DFT results

Calculations on ZrNAt (Pmmn) with rev-vdW-DF2 yield a theoretical bandgap of 0.72 eV.